DFT results

* a-HfO2 with a surface OH coverage of 6.7 per nm², HfCl4 adsorbed on a full inhibitor layer of butyltrihydroxysilane (bound by Si(nBu)(OH)3 + OH* → SiC4H11O3* + H2O; 4.2 per nm²), slab cell with a surface area of 1.19 nm²: r2SCAN+rVV10 (remark: one patch of a glass that a learned potential made; the reference layer relaxed to a lower form) closest approach of the molecule's Hf to any inhibitor H atom 3.17 Å, height of the precursor's Hf relative to the undisturbed layer's topmost non-H atom 0.2 Å, Bader net charge of the adsorbate 0.01 e
* a-SiO2 surface terminated by 4.1 Si-CH3 nm⁻², reaction Hf(NEtMe)4 → Hf(NEtMe)3* + NEtMe* (opening one of the surface's Si-O bonds; Hf(NEtMe)4 = tetrakis(ethylmethylamido)hafnium), slab cell with a surface area of 1.45 nm²: r2SCAN+rVV10 (remark: one patch of a glass that a learned potential made; the saddle covers only part of the step; the slab may have a lower form) dTS(Hf–O) of the bond formed in the reaction 2.16 Å, dTS(N–Si) of the bond formed in the reaction 1.89 Å, dTS(Hf–N) of the bond cleaved in the reaction 2.42 Å, dTS(O–Si) of the bond cleaved in the reaction 2.18 Å, lower bound on the imaginary frequency of the transition state 74 cm⁻¹, zero-point energy difference between the transition state and the separated reactants 0.21 eV
* TiN (100), bare, reaction MoCl5 → MoCl4* + Cl* at a full inhibitor layer of phenylphosphonic acid (bound by PhPO3H2 → PC6H6O3* + ½ H2; 4.5 per nm²), slab cell with a surface area of 1.78 nm²: r2SCAN+rVV10 TS bond length of the reacting Mo–Cl pair 3.08 Å, TS bond length of the reacting Cl–Ti pair 2.42 Å